DFT results

According to r²SCAN, Si-site Mo at the commensurate MoSi2(110)/TaN(0001) heterointerface, with tetragonal MoSi2 and N-terminated TaN of WC type (one antisite atom per 0.71 nm², 4:9 coincidence of surface cells, 0.1° rotation, TaN strained by 2.8% and 2.5%) (remark: not checked against measurements; an idealized interface, with no sites tried inside the TaN) has a ΔE_seg for the lowest-energy segregation site, bulk MoSi2 substitutional reference (negative = attractive) of -3.30 eV.
At the B3LYP-D4/C-PCM level, TS1 for Si–O cleavage by HF in the SiO2 cluster model Si(OSiH3)(OH)F-OSiH3 in aqueous solution (3 further explicit waters, etchant at 1 mol/L, associative path; at this point: Si-F forms and 2 H transfers) shows a length of the Si–O bond to the leaving group of 1.624 angstrom, a magnitude of the imaginary frequency ν‡ of 198 cm⁻¹, a d(Si–F) of the forming bond of 2.225 angstrom and an attack angle relative to the bond to the leaving group of 82 °.
At the r2SCAN + T-matrix level, boron at an interstitial site (B_i) in c-Si (charge state +1) (remark: not checked against measurements) shows a resonance frequency for phonon scattering of 7.5 THz.
At the harmonic transition-state theory on r2SCAN+rVV10//rev-vdW-DF2 level, the elementary step SiH2I* → SiH2* + I* on the Ru/Si-terminated (110) surface of RuSi in the CsCl structure type (remark: the same calculation in rev-vdW-DF2 missed its lab check on barriers; no saddle was found on the path) shows a lg(k_fwd/s⁻¹) at 200 °C of 13.0, a lg(k_fwd/s⁻¹) at 300 °C of 13.1, a lg(k_fwd/s⁻¹) at 400 °C of 13.1 and a log10 k_b (s⁻¹ per site, unit coverages) at 300 °C of 12.1.
According to PBEsol on HSE06 geometries, C on N's site in wurtzite AlN (P63mc) (charge +1, spin 1, about C1 symmetry, nucleus: Al with 3 N at 1.86 to 1.89 Å and 1 C at 1.97 Å, 1.97 Å from the atom with the most spin) has a N↑ − N↓ in the atom's Voronoi cell of 0.010 electrons.
At the ωB97X-D3(BJ) level, the product complex of the gas-phase protolysis IrF6 + (CH3)3CNH2 → Ir((CH3)3CNH)F5 + HF (total spin 3/2) shows a r_Ir–F (bond cleaved in the reaction) of 3.57 angstrom, an iridium-fluorine bond order from Mayer analysis for the bond that the reaction breaks of 0.00, a r_H–N (bond cleaved in the reaction) of 2.74 angstrom, a hydrogen-nitrogen bond order from Mayer analysis for the bond that the reaction breaks of 0.00, an iridium–nitrogen distance for the bond that the reaction forms of 2.00 angstrom and a Mayer bond order of the Ir–N bond formed in the reaction of 0.78.
According to PBE0-D3(BJ)//ωB97X-D3(BJ), the gas-phase dissociative ionization e⁻ + MoO3 → MoO2⁺ + O + 2 e⁻ (remark: not checked against measurements) has a thermodynamic threshold energy at 0 K of 14.39 eV.
At the rev-vdW-DF2 level, the elementary step MoO2Br2* + SiCl3* → MoO2Br* + SiBrCl3* on Si-terminated Mo3Si(110) (remark: this method missed its lab check; the top lies below the separated reactants or products) shows a reaction barrier referenced to the separately adsorbed reactants of 0.66 eV.
At the RPBE-D3//r2SCAN+rVV10 level, AsH3 adsorbed on a β-Si3N4(0001) surface terminated with 6.0 NH2 nm⁻² and 6.0 NH nm⁻² (undissociated, 0.67 molecules/nm²) (remark: not checked against measurements) shows an energy of adsorption, negative when adsorption is favorable of -0.26 eV.
According to transition-state theory on HSE06//r2SCAN+rVV10 with r2SCAN+rVV10's prefactor, a single Ru adatom on monolayer 1T-HfS2 (remark: the same calculation in r2SCAN+rVV10 missed its lab check on barriers) has a per-path rate constant for hopping in the lowest-barrier direction at 25 °C of 2e-09 s⁻¹, a per-path rate constant for hopping in the lowest-barrier direction at 100 °C of 3.9e-05 s⁻¹, a per-path rate constant for hopping in the lowest-barrier direction at 250 °C of 3.0 s⁻¹ and a per-path rate constant for hopping in the lowest-barrier direction at 400 °C of 1600 s⁻¹.
At the PBEsol + Boltzmann transport with a constant mean free path level, orthorhombic barium palladium arsenide BaPdAs2 (Cmcm) (r2SCAN-relaxed structure, c < a < b) (remark: the same calculation in r2SCAN missed its lab check; may not be converged; so anisotropic that a polycrystal's value can lie far from the mean) shows a Hall carrier concentration n_H at 295 K (from the magnitude of the mean R_H) of 1.56 ×10²² cm⁻³ and a Hall mobility at 295 K normalized to a 1 nm mean free path of 1.70 cm2/V·s.
At the rev-vdW-DF2 level, the elementary step COOH* + * → COH* + O* on Mo(111) shows a d_TS(O-C), breaking bond of 1.74 angstrom, a TS imaginary mode frequency with a frozen slab (absolute value) of 514 cm⁻¹, a net adsorbate charge at the transition state from Bader analysis of -1.54 e and a change in forward activation energy on including zero-point energy of -0.08 eV.
At the r²SCAN level, an In atom (neighbours O at 2.03, 2.07, 2.07 and 2.13 Å; nearest metal Zn at 3.28 Å; 2.29 Å from the defect) at an O vacancy (charge +1; the missing O was bonded to 3 In; nearest metals In at 1.7 Å, In at 2.2 Å, In at 2.3 Å, Ga at 3.1 Å and Zn at 3.4 Å) in amorphous multicomponent oxide with In, Ga and Zn cations in a mole ratio of 2:3:1 (remark: not checked against measurements; a learned potential made the glass; this method's Ga and In couplings were 30 to 70% too small in two measured radicals; the isotropic part lacks core polarization; this form is never the stable one in HSE06) shows an isotropic hyperfine parameter a for In-115 of 349 MHz, a principal ¹¹⁵In hyperfine coupling constant of least magnitude of 336 MHz, a middle eigenvalue of the In-115 hyperfine matrix (ordered by magnitude) of 338 MHz and a strongest principal hyperfine coupling to the indium-115 nucleus of 373 MHz.
According to r2SCAN+rVV10, ZnO (wurtzite), Mg content 16.7% of cation sites (film orientation (0001), -1% biaxial strain, Zn40Mg8O48 simulation cell, one quasi-random structure) has a density (ρ) of 5.335 g cm⁻³, an effective polar phonon frequency perpendicular to c of 429 cm⁻¹ and an effective frequency of polar phonons polarised along c of 410 cm⁻¹.
At the B2GP-PLYP-D3(BJ)//ωB97X-D3(BJ) level, RuI2(CO)3⁻ formation from gaseous RuI2(CO)4 by electron-induced dipolar dissociation with loss of CO⁺ (remark: not checked against measurements) shows a thermodynamic threshold energy at 0 K of 12.40 eV.
According to r2SCAN ΔSCF on r2SCAN+rVV10 geometries, a Hf atom (in C8H25HfN4; bonded to 4 N, and to 2 O of the surface) of reacted Hf(NMe2)4 (turned into C8H25HfN4 (with H from the slab, on Hf and O)) on hydroxylated monoclinic HfO2(001), with 7.6 bridging OH per nm² (coverage 0.95 per nm²) (remark: its lab check passed, but had no case like this; other products may be lower; less sure for a transition metal in a compound) has a ΔE_B(Hf 4f7/2) relative to the substrate line of -0.30 eV, a Hf 4f7/2 XPS shift due to initial-state effects, measured from the substrate's own peak of -0.30 eV and a final-state (screening) contribution to the Hf 4f7/2 binding energy shift from the substrate line of 0.00 eV.
According to rev-vdW-DF2, one Mo atom filling a single Al vacancy 4.4 Å beneath the Al/Ir-terminated (110) facet of IrAl has a vertical position of Mo above the clean surface's outermost atoms of -4.30 angstrom, a deviation of the molybdenum atom from the regular lattice position of 0.10 angstrom, a Mo–Ir NN distance of 2.55 angstrom, a Mo–Al NN distance of 2.99 angstrom, an AIM atomic charge q_Mo of 1.01 e and a maximum host-atom displacement of 0.14 angstrom.
At the ωB97X-D3(BJ) level, gaseous PtO (name: platinum monoxide) shows a ZPE correction of 0.054 eV and a vibrational frequency (harmonic) of 874 cm⁻¹.
According to HSE, a substitutional chlorine impurity (Cl_O) in amorphous In-Ga-Zn-O of composition In:Ga:Zn = 3:2:1 (in place of an O atom that was bonded to Ga at 1.86 and 1.95 Å and In at 2.15 Å, Fermi level at the bottom of the conduction band, with 1/2 Cl2 and 1/2 O2 as references) (remark: a learned potential made the glass; not checked against measurements; one site in one model; includes a lasting rearrangement of the glass) has a formation energy in charge state +1 of 1.10 eV and a formation energy in charge state -1 of 3.49 eV.
At the r2SCAN ΔSCF level, interstitial O in cubic Y2O3 (Ia-3) (charge 0, atom: Y with 7 O at 2.21 to 2.36 Å, 2.2 Å from the defect) (remark: such values missed their lab check, which had only other elements) shows a ΔE_B(Y 3d) relative to the same site in the perfect lattice of -0.20 eV, a ΔE_B(Y 3d) relative to the perfect-crystal Y site average of -0.22 eV, an Y 3d BE shift due to initial-state effects, relative to the same lattice site in the pristine bulk of -0.20 eV and a final-state contribution to the Y 3d core-level shift relative to the same site in the perfect crystal of 0.00 eV.
At the HSE06 on r2SCAN geometries level, an In atom (bonded to 5 O and 1 H; to 6 O without the defect; 1.81 Å from the defect) at interstitial H (charge -1; as H on metal; nearest metals Zn at 1.7 Å, In at 1.8 Å, In at 2.4 Å, In at 3.1 Å and Zn at 3.6 Å) in amorphous multicomponent oxide with In, Ga and Zn cations in a mole ratio of 2:1:2 (remark: such values missed their lab check, which had only other elements; a learned potential made the glass; usually not the lowest form at this charge) shows a C_Q(¹¹⁵In) of 177 MHz.
At the B2GP-PLYP-D3(BJ)//ωB97X-D3(BJ) level, gaseous GeCl4(py) (name: tetrachloro(pyridine)germanium) (remark: not checked against measurements) shows a vertical ionization energy of 10.35 eV, a vertical electron affinity EA_v of 0.20 eV, an adiabatic electron affinity EA_ad (anion fragments into a weakly bound complex) of 1.99 eV and an anion vertical detachment energy (anion consists of loosely bound fragments) of 3.79 eV.
At the r2SCAN+rVV10 level, a Si atom (bonded to 2 N and 2 C) of intact adsorbed SiMe2(NMe2)2 on clean C54-TiSi2(001) (coverage 0.64 × 10¹⁴ cm⁻²) (remark: the thin slab distorts; the surface is metastable, as it has a lower form) shows a minimum Si–N bond length of 1.73 angstrom, a distance from Si to its farthest bonded N neighbor of 1.82 angstrom, a minimum Si–C bond length of 1.86 angstrom, a distance from Si to its farthest bonded C neighbor of 1.88 angstrom and a height along the surface normal, measured from the adsorbate-free slab's topmost heavy atom of 3.6 angstrom.
At the r²SCAN level, an O atom (neighbours Ga at 1.83 Å (which has 4 O), Ga at 2.01 Å (5 O), In at 2.24 Å (5 O); 3.27 Å from the defect) at an O vacancy (charge 0; the missing O was bonded to 2 In and 2 Ga; nearest metals In at 2.0 Å, In at 2.0 Å, Ga at 2.1 Å, Ga at 2.5 Å and Ga at 3.1 Å) in non-crystalline In-Ga oxide of metal composition In:Ga = 1:5 (remark: not checked against measurements; a learned potential made the glass; with the core hole its sign may differ) shows an O 1s binding energy shift in the initial-state approximation, relative to the O mean in the pristine film of -0.28 eV and an O 1s binding energy shift without final-state effects, relative to the same atom in the absence of the defect of -0.46 eV.